{"formula": "YZrCu2Ga2", "sg": "P-6m2", "xc": "WC", "theoretical VBM–CBM gap [eV]": 0.00}
{"formula": "ordered Ta0.5Nb0.5NiGa", "sg": "P-4m2", "xc": "PBE0-1/3", "theoretical VBM–CBM gap [eV]": 1.01}
{"formula": "MgRuNiAl", "sg": "F-43m", "xc": "r²SCAN", "density ρ [g cm⁻³]": 6.653, "mean distance to the closest neighbouring atom [Å]": 2.577, "a-axis length [Å]": 5.951, "mean Ru-site bond distance (CN = 8) [Å]": 2.577}
{"formula": "BaGeO3", "sg": "R-3", "case": "under biaxial strain of +0.5% in the (11-20) plane", "lab value": "unstrained BaGeO3 (hexagonal): refractive index 1.678 (at 589 nm, least principal value)", "xc": "r2SCAN+D3(BJ)", "⟨ε_∞⟩": 3.845, "zero-frequency electronic refractive index (directional average)": 1.961}
{"formula": "Cu2CdSiSeTe3", "sg": "Cm", "xc": "r2SCAN+SOC", "directionally averaged hole effective mass (harmonic mean) [m0]": 0.177}
{"formula": "InGa3Al2P6", "sg": "P3m1", "xc": "HSE06", "theoretical VBM–CBM gap [eV]": 1.84}
{"formula": "MnSn", "sg": "P6/mmm", "xc": "r2SCAN+rVV10", "magnetic moment per atom [μB/atom]": 1.25}
{"formula": "MnSnF6", "sg": "P-1", "case": "on the lattice of CuSnF6", "xc": "MACE-MPA-0 (machine-learned potential)", "remark": "doubtful", "lowest zone-center optical phonon frequency (negative if imaginary) [cm^-1]": 109.4}
{"formula": "Ir2RhP3I5Cl", "sg": "Cm", "xc": "LDA", "formation energy [eV/atom]": -0.61}
{"formula": "Mg2AsSbO6", "sg": "R-3", "xc": "r2SCAN+D3(BJ)", "formation energy [eV/atom]": -1.92}
{"formula": "LiSbO2", "sg": "C2/c", "xc": "r2SCAN+D4", "remark": "without LO-TO splitting", "ω_max(Γ) [cm^-1]": 615}
{"formula": "AuGaS2", "sg": "R-3m", "xc": "PBEsol", "directionally averaged hole effective mass (harmonic mean) [m0]": 0.532, "G_Hill [GPa]": 23.33, "E_VRH [GPa]": 63.82, "elastic constant C11 [GPa]": 99.88, "elastic constant C12 [GPa]": 39.79}
{"formula": "GaBAs2", "sg": "P3m1", "case": "+2.4% biaxial strain in the (0001) plane, other dimensions held", "xc": "HSE06", "theoretical lowest direct band-gap energy E_dir [eV]": 0.667}
{"formula": "CrMn2Ni", "sg": "P4/mmm", "case": "uniaxial [100] strain of -0.75%", "xc": "optPBE-vdW", "remark": "doubtful", "theoretical VBM–CBM gap [eV]": 0.00}
{"formula": "Sr5AsP7", "sg": "Cm", "xc": "r²SCAN", "mean first-shell distance at the Sr site [Å]": 3.204}
{"formula": "ordered Hf0.5Zr0.5SiO4", "sg": "I-4", "case": "(001) in-plane biaxial strain of +2.4%, no out-of-plane cell relaxation", "xc": "r²SCAN", "theoretical lowest direct band-gap energy E_dir [eV]": 4.743}
{"formula": "CdCN2", "sg": "I-42d", "case": "under biaxial strain of -0.75% in the (100) plane", "xc": "PET-OMAD-S+D3(BJ) (machine-learned potential)", "remark": "without LO-TO splitting", "ω_max(Γ) [cm^-1]": 2079}
{"formula": "Ag3CuCl4", "sg": "I-42m", "xc": "PBEsol", "average electron effective mass [m0]": 0.20}
{"formula": "Mg3Mn3Se4Te2", "sg": "P3m1", "xc": "r²SCAN", "remark": "not the ground state", "cell volume per atom [Å3/atom]": 28.2}
{"formula": "ordered Rb0.5Na0.5ZnP", "sg": "P-3m1", "xc": "r²SCAN", "formation energy [eV/atom]": -0.55}
{"formula": "MgTi2Cu3", "sg": "P4/mmm", "xc": "PBEsol", "elastic constant C13 [GPa]": 98.25, "elastic constant C33 [GPa]": 143.4, "elastic constant C44 [GPa]": 68.54, "largest local magnetic moment (spin contribution) [Bohr magnetons]": 0.416, "ν_VRH": 0.331, "polycrystalline longitudinal sound velocity [km s⁻¹]": 5.291}
{"formula": "Y2PtPdP2", "sg": "P-6m2", "xc": "PET-OMat-S (machine-learned potential)", "formation energy [eV/atom]": -1.32}
{"formula": "Ag2WS4", "sg": "I-42m", "xc": "r2SCAN+rVV10", "lowest zone-center optical phonon frequency (negative if imaginary) [cm^-1]": 47.52}
{"formula": "CaMg5P4", "sg": "P-3m1", "xc": "PET-MAD-S 1.6 (machine-learned potential)", "remark": "without LO-TO splitting", "ω_max(Γ) [cm^-1]": 361}